Within r²SCAN, trigonal SnIn2La3 (space group P-3m1, trigonal) is found to have a plasma frequency of 3.01 eV, a rms Fermi velocity of 4.89 ×10⁵ m/s, a resistivity times mean free path of 30.0 ×10⁻¹⁶ Ω m², a lowest plasma frequency of 2.96 eV, a highest plasma frequency of 3.12 eV and a resistivity times mean free path along best axis of 29.4 ×10⁻¹⁶ Ω m².
monoclinic Y5O10Se2Cl3 (space group C2/m, monoclinic) was studied in r²SCAN, where its r2SCAN gap without the coupling equals 4.36 eV.
Within r²SCAN, T2-W5SiB2 is found to have a plasma frequency of 5.02 eV, a rms Fermi velocity of 4.99 ×10⁵ m/s, a resistivity times mean free path of 10.4 ×10⁻¹⁶ Ω m², a lowest plasma frequency of 4.92 eV, a highest plasma frequency of 5.21 eV and a resistivity times mean free path along best axis of 9.58 ×10⁻¹⁶ Ω m².
Within r²SCAN, rhombohedral GaAg12Mg7 (space group R3m, rhombohedral) is found to have an electrons per atom (filled shells, Ag 4d) of 9.9, a band centre from the Fermi level (filled shells, Ag 4d) of -5.26 eV, an electrons per atom (filled shells, Ga 4s) of 1.5, a band centre from the Fermi level (filled shells, Ga 4s) of -6.53 eV, an electrons per atom (filled shells, Ga 4p) of 3.2 and a band centre from the Fermi level (filled shells, Ga 4p) of -3.06 eV.
Within r²SCAN, Rh2AuIn (space group Fm-3m) is found to have a reflectance (450 nm) of 53 %, a reflectance (550 nm) of 56 %, a reflectance (633 nm) of 59 % and a reflectance (650 nm) of 59 %.
trigonal Mn2CuRb3Br9 (space group P-3m1, trigonal) was studied in HSE06, where its calculated gap of one spin equals 4.45 eV.
Within r²SCAN, tetragonal PdCo2Ti (space group P4/mmm, tetragonal) is found to have a site moments (Ti) of -0.68 μB and a site moments (Co) of 1.50 μB.
MnVF5 (space group C2/c) was studied in r²SCAN+U, where its shear modulus equals 32.5 GPa, its Young's modulus equals 86.7 GPa, its Poisson ratio equals 0.33, its density equals 3.59 g/cm³, its hydrostatic bulk modulus equals 86.8 GPa and its universal anisotropy index equals 4.1.
Within r²SCAN+rVV10, monoclinic LaSb3Se6 (space group P21/m, monoclinic) is found to have an electron mass (along b) of 0.20 m_e, an electron mass (at 10° from [101]) of 0.41 m_e and an electron mass (at 10° from [10−1]) of 3.1 m_e.
WMo3 (space group R-3m) was studied in r²SCAN, where its electrons per atom (filled shells, W 5d) equals 4.8, its band centre from the Fermi level (filled shells, W 5d) equals -3.09 eV, its electrons per atom (filled shells, Mo 4d) equals 5.2 and its band centre from the Fermi level (filled shells, Mo 4d) equals -3.03 eV.
Within r²SCAN, orthorhombic CuScSi (space group Pnma, orthorhombic) is found to have an interband ε2 (3 eV) of 13 and an interband ε2 (5 eV) of 9.5.
Within r²SCAN+rVV10, triclinic C30H30Gd2N2O16 (space group P-1, triclinic) is found to have an electrons per atom (filled shells, Gd 4f) of 7.1, a band centre from the valence band top (filled shells, Gd 4f) of -2.28 eV, an electrons per atom (filled shells, C 2p) of 2.6, a band centre from the valence band top (filled shells, C 2p) of -4.51 eV, an electrons per atom (filled shells, O 2p) of 4.7 and a band centre from the valence band top (filled shells, O 2p) of -2.83 eV.
tetragonal FeZnGeO4 (space group P4122, tetragonal) was studied in r²SCAN+U, where its field gradient Vzz (Ge) equals 1.22 ×10²¹ V/m², its field gradient's asymmetry (Ge) equals 0.94, its quadrupole coupling size (Ge) equals 5.79 MHz and its highest NQR line (Ge) equals 0.891 MHz.
Within r²SCAN shifted to the HSE06 gap, triclinic Al2MgB28 (space group P1, triclinic) is found to have a refractive index at 589 nm (at 50° from a) of 3.15, a refractive index at 589 nm (at 32° from b) of 3.17 and a refractive index at 589 nm (at 20° from c) of 3.19.
orthorhombic InPt5 (space group Cmmm, orthorhombic) was studied in r²SCAN, where its shear modulus equals 59.4 GPa, its Young's modulus equals 164 GPa, its Poisson ratio equals 0.38, its density equals 19 g/cm³, its hydrostatic bulk modulus equals 234 GPa and its universal anisotropy index equals 0.56.
triclinic C14H14CdCl2N2O4 (space group P-1, triclinic) was studied in r²SCAN+rVV10, where its bulk modulus equals 18 GPa.
orthorhombic MoLiNaO4 (space group Cmcm, orthorhombic) was studied in r²SCAN, where its quadrupole coupling size (Li) equals 0.197 MHz, its highest NQR line (Li) equals 0.099 MHz, its field gradient Vzz (Mo) equals 6.10 ×10²¹ V/m², its field gradient's asymmetry (Mo) equals 0.58, its quadrupole coupling size (Mo) equals 3.25 MHz and its highest NQR line (Mo) equals 0.921 MHz.
Within r²SCAN+rVV10, hexagonal MnRa3N3 (space group P63/m, hexagonal) (remark: One compound that might be among its lowest competing phases, Ra8Mn3N9 (structure by analogy, space group P2_1/c, with 80 atoms in its primitive cell), went uncalculated, so the energy above the hull may be too low) is found to have an energy above hull of 0.0 meV/atom.
monoclinic Ca4Sr3Ba2 (space group C2/m, monoclinic) was studied in r²SCAN, where its elastic constant (C46) equals 0.1 GPa.
tetragonal GaFe2Zr2 (space group P4/mbm, tetragonal) was studied in r²SCAN, where its field gradient Vzz (Ga) equals 6.23 ×10²¹ V/m², its field gradient's asymmetry (Ga) equals 0.00, its quadrupole coupling size (Ga) equals 25.7 MHz and its highest NQR line (Ga) equals 12.9 MHz.
Within HSE06, monoclinic Al2Te5 (space group C2/m, monoclinic) is found to have a calculated least direct gap of 1.85 eV, a calculated band gap with spin-orbit coupling of 1.39 eV and a calculated least direct gap with spin-orbit coupling of 1.59 eV.
Within r²SCAN, tetragonal In3IrZr12 (space group P4/mmm, tetragonal) is found to have a unscreened plasma energy of free electrons of 2.53 eV, a least unscreened plasma energy over polarisations of 2.18 eV, a lowest plasmon of 15.71 eV, a plasmonic quality −ε1/ε2 at 633 nm of 0.25, a sunlight absorbed by an opaque piece of 37 % and a daylight through a 10 nm film of 22 %.
Within r²SCAN, monoclinic Th2FeSe5 (space group C2/c, monoclinic) is found to have a formation energy of -1.60 eV/atom.
orthorhombic Cu2PdSr (space group Pmmn, orthorhombic) was studied in r²SCAN, where its permittivity at 633 nm (ε1) equals -4.2 and its permittivity at 633 nm (ε2) equals 11.
Within r²SCAN, orthorhombic ZnPt6La2P (space group Pmmn, orthorhombic) is found to have a unscreened plasma energy of free electrons of 3.06 eV, a least unscreened plasma energy over polarisations of 2.81 eV, a lowest plasmon of 11.65 eV, a sunlight absorbed by an opaque piece of 43 %, a daylight through a 10 nm film of 25 % and a width of hyperbolic range of 0.00 eV.
monoclinic Mg5Sc (space group C2/m, monoclinic) was studied in r²SCAN, where its permittivity at 633 nm (ε1) equals -17 and its permittivity at 633 nm (ε2) equals 22.
Within r²SCAN, monoclinic ZnSr2Ge (space group P21/m, monoclinic) is found to have a nearest neighbours (Zn–Ge) of 2.70 Å, a nearest neighbours (Sr–Ge) of 3.26 Å and a nearest neighbours (Sr–Zn) of 3.26 Å.
Within r²SCAN, CaCrIrO6 (space group P-31c) is found to have an electrons per atom (filled shells, Cr 3d) of 3.9, a band centre from the valence band top (filled shells, Cr 3d) of -3.26 eV, an electrons per atom (filled shells, Ir 5d) of 6.1, a band centre from the valence band top (filled shells, Ir 5d) of -4.95 eV, an electrons per atom (filled shells, O 2p) of 4.9 and a band centre from the valence band top (filled shells, O 2p) of -3.67 eV.
Within r²SCAN, tetragonal GaRu2Sc2 (space group P4/mbm, tetragonal) is found to have an interband ε2 (3 eV) of 20 and an interband ε2 (5 eV) of 7.6.
Within r²SCAN, monoclinic CuRhTi (space group C2/c, monoclinic) is found to have an interband ε2 (3 eV) of 22 and an interband ε2 (5 eV) of 11.
tetragonal CdLiFrS2 (space group I-4m2, tetragonal) was studied in r²SCAN+rVV10, where its electrons per atom (filled shells, Cd 4d) equals 10, its band centre from the valence band top (filled shells, Cd 4d) equals -7.58 eV, its electrons per atom (filled shells, S 3p) equals 5.3 and its band centre from the valence band top (filled shells, S 3p) equals -1.38 eV.
Within r²SCAN, tetragonal In2AuIrMg2Li2 (space group P-4m2, tetragonal) is found to have a states at Fermi level with spin-orbit coupling of 0.36 per eV per atom.